DFT results

Task: estimate the ωB97X-D3(BJ) result for gaseous [(TaCl5)2]⁺ (doublet, cation of: tantalum pentachloride dimer).
Answer: Ta–Ta distance 3.858 Å and minimum Ta-Cl distance 2.229 Å

Q: What does DFT-r2SCAN give for a Zn atom (bonded to 4 O; 3.72 Å from the defect) at interstitial H (charge +1; as a hydroxyl; nearest metals Zn at 2.6 Å, In at 2.6 Å, In at 2.8 Å, Zn at 2.8 Å and Ga at 3.0 Å) in amorphous indium gallium zinc oxide with an atomic ratio of In:Ga:Zn = 1:1:2 (remark: such values missed their lab check; a learned potential made the glass)?
A: The zinc-67 quadrupolar coupling C_Q is 28.5 MHz and the asymmetry parameter of the nuclear quadrupole interaction is 0.72.

Task: estimate the optB88-vdW//rev-vdW-DF2 result for cleavage of iodine from surface-bound AlBr2I, with AlBr2 and I both staying adsorbed, on Al3Ta(110) terminated by aluminum (remark: the same calculation in rev-vdW-DF2 missed its lab check).
Answer: reaction barrier measured from the adsorbed reactant 0.33 eV and apparent activation barrier, referenced to the gas-phase reactant -2.15 eV

Q: What does HSE06 on r²SCAN geometries give for an In atom (bonded to 6 O; 3.38 Å from the defect) at interstitial H (charge +1; as a hydroxyl; nearest metals Ga at 2.3 Å, Ga at 2.5 Å, Ga at 2.5 Å, In at 2.6 Å and Zn at 3.0 Å) in amorphous indium gallium zinc oxide with an atomic ratio of In:Ga:Zn = 2:2:1 (remark: such values missed their lab check, which had only other elements; a learned potential made the glass)?
A: The C_Q (e²qQ/h) of ¹¹⁵In is -208 MHz.

Q: What does r²SCAN+rVV10 give for InCp adsorbed on hydroxylated α-Al2O3(0001), with 15.3 bridging OH per nm² (coverage 0.73 per nm², intact)?
A: The net Bader charge of the adsorbate is 0.03 e and the VL shift upon adsorption is 0.44 eV.

Task: estimate the transition-state theory on rev-vdW-DF2//r²SCAN+rVV10 result for the reaction CF3C2H4SH → C3H4F3S* + H* (by C-H scission, with the H going to the surface's N) on bare TiN(100) (1.16 nm² cell, gas at 10 Pa) (remark: this method missed its lab check on sticking probabilities; with estimated vibrations).
Answer: log10 of the forward rate constant from the adsorbed state (s⁻¹) at 250 °C 5.4

Task: estimate the DFT-r2SCAN result for an Mg atom inserted into amorphous AlN (charge 0, mean over cells' lowest sites) (remark: not checked against measurements; a learned potential made the glass).
Answer: solution energy relative to bulk Mg 0.82 eV and solution energy (atomic Mg reference) -0.89 eV

Task: estimate the PBEsol on rescaled r²SCAN geometries result for a free-standing 0.71 nm thick (100) film of CoSi2 (cobalt disilicide) (Fm-3m, #225) (5 atomic layers, both faces Si-terminated, with 7.1 O atoms/nm² adsorbed in an ordered layer on the top face, 300 K, current along [011]) (remark: not checked against measurements).
Answer: ballistic conductance divided by width (Gb/W) 6.07 G₀/nm, ballistic electrical conductance divided by cross-section area 0.664 ×10¹⁵ S/m², per-area ballistic conductance ratio (G/A)/(G/A)_bulk 0.825, relative conductivity σ/σ_bulk (constant-τ approximation, same τ for both) 0.494 and ballistic conductance relative to the clean film along the same crystal direction 0.895

Task: estimate the harmonic transition-state theory on optB88-vdW//rev-vdW-DF2 result for the reaction CH3C* → CH3* + C* on Cu(111) (remark: the same calculation in rev-vdW-DF2 missed its lab check on barriers).
Answer: 200 °C forward rate constant, log10(k/s⁻¹) -11.9, 300 °C forward rate constant, log10(k/s⁻¹) -7.5, 400 °C forward rate constant, log10(k/s⁻¹) -4.5 and log10(k_rev/s⁻¹) at 300 °C, per site at unit coverages 9.0

Q: What does rev-vdW-DF2 give for I_ad on free-standing ML 2H-MoS2?
A: The q at EF = E_VBM + Eg/2 is 0.00 e.

Q: What does transition-state theory on r²SCAN+rVV10 give for the reaction Si-O + HF → Si-F + H-O of one molecule with one Si-O bond in phosphosilicate glass (PSG) with P:Si = 1:8 (Si32P4O74 model) (at one 1.61 Å bond picked as typical, with the attacked Si bonded to 4 O, and the leaving O to 2 Si at an angle of 162° to the bond) (remark: not checked against measurements; the glass is a bond-switching model; rough, as the saddle's unstable mode wasn't resolved; a higher saddle may lie on the way; no tunnelling or back reaction)?
A: The log10(A/s⁻¹) at 25 °C (ZPE term included in A) is 12.0, the log10 of the rate constant in s⁻¹ from the pre-reaction complex at 400 °C is -2.8, the decadic logarithm of the rate in s⁻¹, normalised per bond, with the dissolved molecules in equilibrium with 1 bar of gas at 400 °C is -4.2, the log10(A/s⁻¹) at 400 °C (ZPE term included in A) is 11.8, the log10 of the rate constant in s⁻¹ from the pre-reaction complex at 900 °C is 3.4 and the decadic logarithm of the rate in s⁻¹, normalised per bond, with the dissolved molecules in equilibrium with 1 bar of gas at 900 °C is -0.2.

Q: What does r²SCAN+rVV10 give for a Sn atom (bonded to 4 O) of gaseous tetrakis(tert-butoxo)tin (Sn(OtBu)4) (isolated molecule)?
A: The Sn-O bond distance is 1.96 Å.

Q: What does ωB97M-V//ωB97X-D3(BJ) give for the reactant complex of the gas-phase reaction HfCpCl3 + SiH3OH → Hf(OSiH3)CpCl2 + HCl (singlet; second reactant: a molecular model of a lone silanol, in its smallest model; surface modeled: silica) (remark: not checked against measurements)?
A: The H − H(separated reactants) at 298 K is -48.1 kJ/mol.

Task: estimate the harmonic transition-state theory on r²SCAN+rVV10//rev-vdW-DF2 result for conversion of the ring species cyclo[CCCH2CH2CCHCH2CH]* to cyclo[CCCH2CH2CCCH2CH]* with release of H* onto Ir(111) (remark: the same calculation in rev-vdW-DF2 missed its lab check on barriers).
Answer: 200 °C forward rate constant, log10(k/s⁻¹) 7.6, 300 °C forward rate constant, log10(k/s⁻¹) 8.6, 400 °C forward rate constant, log10(k/s⁻¹) 9.3 and log10(k_rev/s⁻¹) at 300 °C, per site at unit coverages 5.8

Q: What does DD-PBE0 on r²SCAN+rVV10 geometries give for anatase-type TiO2 with Ti-site co-doping by 1 Sc and 1 Ta per 16 formula units (lowest arrangement found, stress-free, space group Pmm2) (remark: not checked against measurements)?
A: The calculated band gap is 3.58 eV.

Q: What does HSE06 on r²SCAN+rVV10 geometries give for Hf0.5Zr0.5O2 in the polar orthorhombic Pca2_1 structure with La replacing 3.12% and Ga replacing 3.12% of the cations, charge-balanced by vacancies on 1.56% of the O sites (stress-free, one quasi-random Hf15Zr15LaGaO63 cell, uniform polarization reversal through the tetragonal structure) (remark: not checked against measurements; the tetragonal structure is distorted)?
A: The barrier height for polarization switching is 39.7 meV per formula unit.

Q: What does r²SCAN+rVV10 give for the reaction O-H* + Ru(EtCp)(dmpd) → O-Ru(EtCp)* + Hdmpd (Ru(EtCp)(dmpd) = (2,4-dimethylpentadienyl)(ethylcyclopentadienyl)ruthenium) at a full inhibitor layer of trimethoxy(propyl)silane (bound by Si(nPr)(OMe)3 + H* → SiC5H13O2* + CH4O; 2.8 per nm²), less one molecule per cell, on amorphous SiO2 with 4.1 OH per nm² (1.45 nm² cell) (remark: not checked against measurements; one patch of a glass that a learned potential made; the slab has a lower form)?
A: The transition-state level, with the zero of energy at the separated reactants is 0.22 eV, the transition-state energy relative to the adsorbed state is 1.14 eV, the transition-state destabilization by the inhibitor (positive if raised), inhibited minus uninhibited surface at their respective best sites is 0.77 eV, the ΔE, separated reactants → adsorbed products is 0.00 eV and the net reaction energy with reactants and products at infinite separation is 1.47 eV.

Q: What does transition-state theory on optB88-vdW//r²SCAN+rVV10 give for the reaction RuCpEt(CO)2 → C9H9O2Ru* + H* (by C-H scission; RuCpEt(CO)2 = dicarbonyl(cyclopentadienyl)(ethyl)ruthenium) at a full inhibitor layer of aniline (bound by aniline → C6H6N* + ½ H2; 1.9 per nm²) on bare Ru(0001) (1.57 nm² cell, gas at 10 Pa) (remark: not checked against measurements; a higher saddle may lie on the way; an unconfirmed saddle; assumes that the H is carried off; with estimated vibrations)?
A: The base-10 logarithm of the per-site net rate in s⁻¹ at 150 °C, assuming no competing reactions is 4.2, the base-10 logarithm of the per-site net rate in s⁻¹ at 250 °C, assuming no competing reactions is 4.2 and the base-10 logarithm of the per-site net rate in s⁻¹ at 350 °C, assuming no competing reactions is 4.1.

Task: estimate the HSE06 on r²SCAN+rVV10 geometries result for a stack of MoSe2, WSe2 and WSe2 (bottom to top) in AbA BaB CbC stacking (sites lettered from the bottom, anions in capitals, strained to a common lattice) (remark: not checked against measurements).
Answer: VB edge position at Γ relative to E_vac on the upper side -5.290 eV, fraction of the VBM state localized on layer 1 from the bottom 14 %, fraction of the VBM state localized on layer 2 from the bottom 62 %, fraction of the VBM state localized on layer 3 from the bottom 23 %, K-point conduction-band minimum (CBM) measured from the upper-surface vacuum level -3.736 eV and CBM weight on layer 1 from the bottom 100 %

Q: What does r²SCAN+rVV10 give for a 6-atom In cluster on bare MgO(100) (lowest form found, unreacted with the surface) (remark: this method missed its lab check)?
A: The −E_form per atom of the adsorbed cluster, relative to isolated adatoms (positive = stable) is 1.12 eV, the binding energy of one atom to the rest of the adsorbed cluster, relative to an isolated adatom (positive if bound) is 1.52 eV, the energy released per atom on forming the adsorbed cluster from free gas-phase atoms (positive if exothermic) is 2.01 eV, the fragmentation energy, N → 4 + 2 atoms, both fragments adsorbed is 1.12 eV and the fragmentation energy, N → 3 + 3 atoms, both fragments adsorbed is 2.07 eV.

Task: estimate the DFT-PBEsol result for BaOs4Sb12 (Im-3, #204) (r2SCAN structure).
Answer: vF (Fermi-surface average) 2.67 ×10⁵ m/s

Q: What does optB88-vdW on rev-vdW-DF2 geometries give for an ordered monolayer of the thiol C11H25NS (R-SH → RS* + H*, R = 11-aminoundecyl, H* on a surface anion) on bare (111)-oriented Cu2O surface (remark: this kind of calculation missed its lab check; a non-stoichiometric surface may be more stable; at one density or more, the molecules pull a cation off the surface, and may etch it; at one density or more, includes a rearrangement of the surface)?
A: The energetically most favourable coverage on a per-molecule basis, of 3.23 and 4.84 is 4.84 molecules/nm².

Q: What does LAK on r²SCAN geometries give for a Ga atom (bonded to 4 O; 2.87 Å from the defect) at interstitial H (charge -1; as H on metal; nearest metals Ga at 1.6 Å, Ga at 2.5 Å, In at 2.7 Å, Ga at 2.9 Å and Ga at 3.4 Å) in amorphous indium gallium zinc oxide with an atomic ratio of In:Ga:Zn = 1:4:1 (remark: such values missed their lab check; a learned potential made the glass; usually not the lowest form at this charge)?
A: The nuclear quadrupole coupling constant C_Q of ⁷¹Ga is -14.9 MHz.

Q: What does ωB97M-V/SMD//B3LYP-D4 with no outer waters give for the aqueous conversion of [RuO(OH)4] (distorted square pyramidal, singlet) to [RuO2(OH)2(H2O)] (trigonal bipyramidal, triplet) (balanced by liquid water) (remark: not checked against measurements)?
A: The ΔG°(25 °C) is 28.6 kJ/mol.

Q: What does RPBE give for a dangling bond of Si3≡C• type near the SiO2 interface with both polar faces of 4H-SiC (model 4) (0.8 Å into the 4H-SiC from interface 2, the C face, (000-1), of 4H-SiC against SiO2, total charge 0, reaction: C• + H2 → C-H + H) (remark: one path at one site in one model; the same calculation in HSE06 missed its lab check)?
A: The activation barrier in the forward direction is 0.59 eV, the reverse reaction barrier is 0.43 eV and the reaction energy (negative = exothermic) is 0.15 eV.

Q: What does r²SCAN ΔSCF on r²SCAN+rVV10 geometries give for a C atom (in C3H7Si; bonded to 2 H, C and Si) of reacted Si(nPr)Cl3 (split into C3H7Si (on W) and 3 × Cl (on W)) on bare W(110) (coverage 0.88 per nm²) (remark: not checked against measurements; other products may be lower)?
A: The core-level C 1s binding-energy shift (relative to C bonded to 2 H, C and Si in gaseous Si(nPr)Cl3, after adding the adsorbate-free surface's work function) is -1.71 eV, the initial-state part of the C 1s shift (relative to C bonded to 2 H, C and Si in gaseous Si(nPr)Cl3, after adding the adsorbate-free surface's work function) is 0.40 eV and the final-state (screening) part of the C 1s shift (relative to C bonded to 2 H, C and Si in gaseous Si(nPr)Cl3, after adding the adsorbate-free surface's work function) is -2.11 eV.

Task: estimate the DFT-r2SCAN result for the Si_{i}–B_{Si} complex in c-silicon (in its lowest form at each charge).
Answer: lowest principal value of the elastic dipole tensor for q = -1, EF = E_VBM (positive = expansive) -7.2 eV, second-largest principal value of the elastic dipole tensor Pij at q = -1 with the Fermi level at the valence band edge (positive sign for expansion) -6.4 eV and maximum principal elastic dipole, charge -1, EF − E_VBM = 0 (positive for expansion) 14.8 eV

Task: estimate the DFT-r2SCAN result for an In atom (bonded to 6 O; 2.80 Å from the defect) at interstitial H (charge +1; as a hydroxyl; nearest metals In at 2.5 Å, In at 2.7 Å, In at 2.8 Å, In at 2.8 Å and In at 2.9 Å) in amorphous InZnO_x (In/Zn = 5/1) (remark: not checked against measurements; a learned potential made the glass; without the cell's charged background, about 0.2 eV higher per unit of positive charge; with the core hole its sign may differ).
Answer: initial-state In 1s core-level binding energy shift relative to the In average in the defect-free film -0.24 eV and change in the atom's initial-state In 1s binding energy on introducing the defect 0.12 eV

Q: What does r²SCAN+rVV10 give for a stepped Rh(100) surface with a single Cu adatom at a close-packed step (remark: this method missed its lab check on metal adatoms; the program warned about an electronic state; the slab's magnetism may be an artefact)?
A: The adsorption energy of the adatom attached to the step from the lower terrace, free-atom reference (negative = bound) is -4.322 eV.

Q: What does scalar-relativistic r²SCAN give for an isolated Ti⁰–W⁰ atom pair (lowest electronic state found, classical scattering by the repulsive part of the potential, Ti striking W at rest, by laboratory energy) (remark: not checked against measurements)?
A: The nuclear stopping cross section at 126 eV is 161 eV Å², the nuclear stopping cross section at 378 eV is 318 eV Å², the nuclear stopping cross section at 1260 eV is 612 eV Å² and the nuclear stopping cross section at 3781 eV is 986 eV Å².

Task: estimate the DFT-HSE06 result for Ag_{Ti} in rutile (titanium dioxide) (net spin 0 μB at charge +1 and 1 μB at charge 0) (remark: the same atoms are lower as another defect; depends on the cell's size; such values missed their lab check).
Answer: PL band width W(0 K) for electron capture by the +1 state 0.51 eV

Task: estimate the transition-state theory on rev-vdW-DF2//r²SCAN+rVV10 (no better than guessing on published processes) result for the initial uptake of (cyclopentadienyl)tris(dimethylamido)hafnium after the inhibitor 1,2,4-triazole (100 Pa; a layer with a one-molecule gap in each cell wherever it stays) on clean tungsten (110) versus OH-terminated amorphous SiO2 (4.1 OH/nm²) (precursor at 10 Pa) (remark: this method missed its lab check on sticking probabilities; first steps on ideal surfaces, not a film's selectivity; one patch of a glass that a learned potential made; the slab has a lower form; this approach missed its lab check on selectivity; uptake on W(110) may be too high).
Answer: log10 of the relative uptake rate on W(110) versus SiO2 at 150 °C 0.0, log10 of the relative uptake rate on W(110) versus SiO2 at 250 °C 0.0 and log10 of the relative uptake rate on W(110) versus SiO2 at 350 °C 0.0